DFT results

At the SevenNet-l3i5 (machine-learned potential) level, Cd3Zn2SeS3Te (Cm) shows a Hill shear modulus of 17.48 GPa, a Young's modulus E in the Hill approximation of 47.14 GPa, a highest zone-center phonon frequency of the computed cell of 284.5 1/cm, a mixing enthalpy with respect to Imm2 Cd<sub>3</sub>Zn<sub>2</sub>Se<sub>4</sub>Te and Imm2 Cd<sub>3</sub>Zn<sub>2</sub>S<sub>4</sub>Te of 0.088 meV per atom, a ν (Hill average) of 0.348 and a longitudinal sound velocity v<sub>l</sub> (polycrystalline) of 3.910 km s⁻¹. According to PET-OMat-S (machine-learned potential), Ge<sub>3</sub>As<sub>4</sub> (Fd-3m) has a Hill shear modulus of 12.49 GPa, a Young's modulus E in the Hill approximation of 34.87 GPa, an elastic stiffness constant C<sub>11</sub> of 63.15 GPa, an elastic stiffness constant C<sub>12</sub> of 52.05 GPa, an elastic stiffness constant C<sub>44</sub> of 21.31 GPa and a highest zone-center phonon frequency of the computed cell of 217.9 1/cm. According to PET-MAD-S 1.6 (machine-learned potential), CsRbTe (F-43m) has a Hill shear modulus of 5.95 GPa, a Young's modulus E in the Hill approximation of 15.26 GPa, an elastic stiffness constant C<sub>11</sub> of 20.70 GPa, an elastic stiffness constant C<sub>12</sub> of 7.17 GPa, an elastic stiffness constant C<sub>44</sub> of 5.46 GPa and a ν (Hill average) of 0.282. According to GGA-PBEsol, CsNa<sub>2</sub>YCl<sub>6</sub> (R3) has a Hill shear modulus of 6.28 GPa, a Young's modulus E in the Hill approximation of 16.59 GPa, an elastic stiffness constant C<sub>11</sub> of 23.83 GPa, an elastic stiffness constant C<sub>12</sub> of 12.07 GPa and an elastic stiffness constant C<sub>13</sub> of 10.34 GPa.